{"formula": "Nb4N3", "sg": "I4/mmm", "case": "O migration by the interstitial mechanism, at rest O takes a site of N and pushes that atom out, in the fastest direction, within the (001) plane, under 1 bar of O2, as if the solution stayed dilute and no compound formed", "xc": "r2SCAN+rVV10 + harmonic transition-state theory on rescaled r2SCAN geometries and vibrations", "remark": "not checked against measurements; the lowest interstitial has a host atom off its site, which may take a high barrier to reach; in the undisturbed crystal it would dissolve less, bind to vacancies more strongly and perhaps move faster; one saddle of the network is mostly a move of host atoms, with an assumed prefactor; a lower path may have been missed; reaching this path from the most stable site may cost more; beyond the dilute limit, so only a formal value", "log10 of the permeability in atoms/(m s) (100 °C)": 9.3, "log10 of the permeability in atoms/(m s) (400 °C)": 13.2, "log10 of the permeability in atoms/(m s) (800 °C)": 15.0}